Simulation summary

Formula; Symmetry; Case; Functional; Result
MgAu2PbSn2; R3m; Cd substituting for Pb, 1 in 4; PET-OMat-S (machine-learned potential); energy of substitution -0.20 eV
GaCo; -; film with its surfaces parallel to the (110) planes, about 12 Å thick, with aluminum in place of the outermost gallium; revPBE; mean density of states in a window of roughly ±0.2 eV centred on EF 0.611 states/eV per atom